Computed values

Within r2SCAN, an added In atom in Ti2AlC (P63/mmc) (having taken the site of one Al, which it pushed off) is found to have a magnetic moment of In of 0 μB, a relaxation volume of 16.4 Å³, a shortest In-Ti distance of 2.89 Å and a shortest In-Al distance of 3.05 Å.
Within r2SCAN, vacancy-mediated migration of In in hexagonal Zr (P6₃/mmc) (occupying the Zr lattice site, associated with a missing Zr atom) is found to have a magnetic moment of In (at the transition state) of 0 μB, a relaxation volume (at the transition state) of -10.0 Å³ and a shortest In-Zr distance (at the transition state) of 2.90 Å.